bare monoclinic HfO2(001), F atom (bonded to C; F-C 1.32 Å; one of 2 alike) of intact adsorbed hexafluoroacetylacetone (enol), coverage 0.95 per nm² | r2SCAN+rVV10 (remark: the surface is metastable, as it has a lower form; at best metastable, as a reacted form is lower; a bond of the surface opens) | vertical position with respect to the top non-H surface atom prior to adsorption 2.9 Å